| Crystal | Case | Method | Remark | Result |
|---|---|---|---|---|
| gas-phase ligand exchange Ni(CH2CHCH2)Cp + AlCl3 → Ni(CH2CHCH2)Cl + AlCpCl2 | - | CCSD(T)//ωB97X-D3(BJ) | not checked against measurements; a large T1 diagnostic | reaction enthalpy ΔH_r (298 K) 130.6 kJ/mol |
| dimer-reconstructed Si(100)-(2×1) surface with each dimer atom capped by one H | etch step (*Si)2(*SiH)SiH + H2O(g) → (*Si)(*SiH)SiH(OH) + *SiH (H2O breaking the Si-Si back bond), cell area 1.18 nm² | ωB97M-V//r²SCAN+rVV10 with a CCSD(T) cluster correction | not checked against measurements | adsorption energy before reaction (negative if bound) -0.24 eV; reaction energy ΔE_r from the isolated reactants to the product -0.01 eV |